1. ScZrRh2 (space group P4/mmm): r2SCAN ΔE$_f$ -0.95 eV atom⁻¹
2. La$_2$MgScNi$_4$Ga$_4$ (space group C2/m): HSE12s volume 18.4 Å3/atom